Computed values

With r2SCAN+rVV10, we obtain for AgAlP2S6 in P-31c a magnetic moment of 0.00 μB per atom.
With DFT (LDA), we obtain for trigonal La$_6$Rh$_5$ in P$\bar{3}$1m a magnetic moment of 0.00 μB per atom.
Calculations on tetragonal NdRuSiH in P4/nmm with DFT-r2SCAN yield a cell volume per atom of 16.2 Å³/atom.
Calculations on rhombohedral LiGe$_2$(AsO$_4$)$_3$ in R$\bar{3}$c with r2SCAN+rVV10 yield a magnetic moment of 0.00 μB per atom.
Calculations on TlPa3O8 in R-3m with r2SCAN+rVV10 yield a ΔE$_f$ of -3.46 eV atom⁻¹.
With DFT-r2SCAN, we obtain for Y2Ge5 in Pmmn a magnetic moment of 0.00 μB per atom.
With DFT-r2SCAN, we obtain for trigonal Mg$_{32}$TeSe$_{25}$S$_6$ in P3m1 a ΔE$_f$ of -1.49 eV atom⁻¹.
With r2SCAN+rVV10, we obtain for a neutral O vacancy in Ca2FeGaO6 in P21/c a change in net magnetic moment per vacancy of 0.00 Bohr magnetons.